TaMnPd2 [I4/mmm]
functional: BEEF-vdW
remark: not the ground state
net magnetization: 0.69 Bohr magnetons per atom

MnPd4 [P-1], under uniaxial strain of +1% in the [010] direction, other dimensions fixed
functional: DFT-r2SCAN
average nearest-neighbor distance: 2.754 angstrom
shortest bond length from Pd to its first coordination sphere: 2.753 angstrom
maximum distance from Pd to its first-shell neighbors: 2.796 angstrom

Ag2In2GaSn3 [C222], +1% (100) biaxial strain
functional: DFT-HSE06
remark: doubtful: it relaxed to a cell whose proportions differ from the given one's by over 8%
density of states N(E) averaged over approximately E_F ± 0.2 eV: 0.338 states/eV per atom
E_strained − E_unstrained: 0.663 meV atom⁻¹
average in-plane stress (tensile positive): 0.671 GPa

Mn5AlSi4 [P4/mmm]
functional: DFT-PBEsol
remark: doubtful: it relaxed to a cell whose proportions differ from the given one's by over 8%
formation energy per atom: -0.42 eV/atom